First-principles data

Crystal; System; Theory; Remark; Result
amorphous InGaZnO4 quenched at 3 K/ps; "O atom (bonded to 2 In, 1 Ga and 1 Zn; 2.87 Å from the defect) at an O vacancy holding two H (charge +2; as one H on metal and a hydroxyl; the missing O was bonded to 2 In and 1 Ga; nearest metals Ga at 1.9 Å, In at 2.0 Å, In at 2.3 Å, Ga at 3.3 Å and Zn at 3.6 Å)"; HSE06 on r²SCAN geometries; "such values missed their lab check; a learned potential made the glass"; quadrupole coupling C_Q of ¹⁷O 2.66 MHz
amorphous oxide with a metal composition of In:Ga:Zn = 3:1:2; "O atom (bonded to 1 In, 1 Ga and 1 Zn; 3.70 Å from the defect) at an O vacancy holding one H (charge +1; as H on metal; the missing O was bonded to 3 In; nearest metals In at 2.1 Å, In at 2.2 Å, In at 2.6 Å, Zn at 3.3 Å and Zn at 3.5 Å)"; LAK on r²SCAN geometries; "such values missed their lab check; a learned potential made the glass"; quadrupole coupling C_Q of ¹⁷O 3.41 MHz
amorphous In-Ga-Zn oxide (In:Ga:Zn = 2:1:3); O atom (bonded to 2 In and 2 Zn at 2.06 to 2.37 Å), defect-free, quenched sample 2; LAK on r²SCAN geometries; "such values missed their lab check; a learned potential made the glass"; quadrupole coupling C_Q of ¹⁷O 2.41 MHz
amorphous oxide with a metal composition of In:Ga:Zn = 2:1:1; O atom (bonded to 3 In at 2.03 to 2.16 Å), defect-free, quenched sample 4; r²SCAN; "such values missed their lab check; a learned potential made the glass"; "quadrupole coupling C_Q of ¹⁷O 5.51 MHz; field-gradient asymmetry η 0.20"
amorphous oxide with a metal composition of In:Ga:Zn = 2:1:2; "O atom (bonded to 3 In; 2.72 Å from the defect) at an O vacancy (charge +2; the missing O was bonded to 2 In and 1 Zn; nearest metals In at 2.3 Å, In at 2.4 Å, Zn at 2.8 Å, In at 2.8 Å and In at 3.1 Å)"; r²SCAN; "such values missed their lab check; a learned potential made the glass"; "quadrupole coupling C_Q of ¹⁷O 5.88 MHz; field-gradient asymmetry η 0.36"
amorphous In-Ga-Zn oxide (In:Ga:Zn = 2:2:1); O atom (bonded to 4 In at 2.11 to 2.39 Å), defect-free, quenched sample 3; r²SCAN; "such values missed their lab check; a learned potential made the glass"; "quadrupole coupling C_Q of ¹⁷O -2.12 MHz; field-gradient asymmetry η 0.40"
amorphous oxide of In and Zn in the atomic ratio 1:3; "O atom (bonded to 2 In and 2 Zn; 2.99 Å from the defect) at an O vacancy (charge +2; the missing O was bonded to 3 In and 1 Zn; nearest metals Zn at 1.7 Å, In at 2.6 Å, In at 2.7 Å, In at 2.8 Å and Zn at 3.2 Å)"; r²SCAN; "such values missed their lab check; a learned potential made the glass; includes a lasting rearrangement of the glass"; "quadrupole coupling C_Q of ¹⁷O -1.50 MHz; field-gradient asymmetry η 0.62"
amorphous oxide with a metal composition of In:Ga:Zn = 4:1:1; O atom (bonded to 3 In and 1 Zn at 1.86 to 2.36 Å), defect-free, quenched sample 2; HSE06 on r²SCAN geometries; "such values missed their lab check; a learned potential made the glass"; quadrupole coupling C_Q of ¹⁷O 1.37 MHz
amorphous In-Ga-Zn oxide (In:Ga:Zn = 3:1:1); "O atom (of a hydroxyl; neighbours In at 2.23 Å (which has 6 O), In at 2.31 Å (6 O), In at 2.32 Å (7 O); H at 0.981 Å; 0.98 Å from the defect) at interstitial H (charge -1; as a hydroxyl; nearest metals In at 2.5 Å, In at 2.6 Å, In at 2.7 Å, Zn at 2.8 Å and In at 2.8 Å)"; HSE06 on r²SCAN geometries; "such values missed their lab check; a learned potential made the glass; metals trap two of the electrons, and in HSE06 such forms are almost never as stable as charge +1; includes a lasting rearrangement of the glass"; "quadrupole coupling C_Q of ¹⁷O -4.76 MHz; field-gradient asymmetry η 0.50"
amorphous In-Ga-Zn oxide (In:Ga:Zn = 4:2:3); "O atom (bonded to 3 In and 1 Zn; 3.44 Å from the defect) at interstitial H (charge -1; as a hydroxyl; nearest metals Zn at 2.6 Å, In at 2.6 Å, In at 2.7 Å, Ga at 2.8 Å and Ga at 3.1 Å)"; r²SCAN; "such values missed their lab check; a learned potential made the glass; it may ionize in a larger cell; metals trap two of the electrons, and in HSE06 such forms are almost never as stable as charge +1"; "quadrupole coupling C_Q of ¹⁷O 4.04 MHz; field-gradient asymmetry η 0.08"
amorphous oxide with a metal composition of In:Ga:Zn = 5:1:6; O atom (bonded to 1 In and 3 Zn at 1.94 to 2.08 Å), defect-free, quenched sample 3; r²SCAN; "such values missed their lab check; a learned potential made the glass"; "quadrupole coupling C_Q of ¹⁷O -1.94 MHz; field-gradient asymmetry η 0.86"